First-principles data

With WC, we obtain for ordered Sr0.5Ca0.5RuO3 (#44) (+2% uniaxial strain along [100]) a calculated Eg of 0.0 eV.
Calculations on Mg1 O6 Sn5 (#8) (at 20 GPa) with r2SCAN+D3(BJ) yield a calculated Eg of 0.0 eV.